First-principles data

Q: What does r²SCAN+rVV10 give for CeYbCuTe$_3$ (space group Cmcm, orthorhombic)?
A: The per-atom electron population of the occupied Cu(3d) states is 9.8, the VBM-referenced center of mass of the occupied Cu 3d partial DOS is -3.02 eV, the per-atom electron population of the occupied Te(5s) states is 1.6, the VBM-referenced center of mass of the occupied Te 5s partial DOS is -11.77 eV, the per-atom electron population of the occupied Te(5p) states is 4.5 and the VBM-referenced center of mass of the occupied Te 5p partial DOS is -3.36 eV.

Task: estimate the r²SCAN result for Co7Pd (space group Fm-3m).
Answer: d ln M/d ln V 0.39 and incompressibility K 202 GPa